{"compound": "gas-phase reaction Pb(OEt)4 → Pb(OH)(OEt)3 + C2H4", "method": "ωB97M-V", "transition-state imaginary wavenumber (magnitude) [cm-1]": 1605, "C···H separation in the TS structure for the bond undergoing scission [Å]": 1.527, "O···C separation in the TS structure for the bond undergoing scission [Å]": 1.723, "R_TS(O-H) for bond formation [Å]": 1.158}
{"compound": "a-Si3N4 with 4.3 NH2/nm² and 4.3 NH/nm²", "system": "C atom (in C4F5; bonded to 2 F and C) of reacted hexafluorobutadiene (split into C4F5 (on N) and F (on Si)), adsorbed at an areal density of 0.86/nm²", "method": "PBEsol ΔSCF on r²SCAN+rVV10 geometries", "remark": "its lab check passed, but had no case like this; one small patch, and a learned potential made the glass; the surface is metastable, as it has a lower form; other products may be lower; less sure, as electrons probably drifted into a level that the hole pulls down", "C 1s binding energy (referenced to the vacuum level of the adsorbate-free surface, calibrated to one measured line) [eV]": 293.48}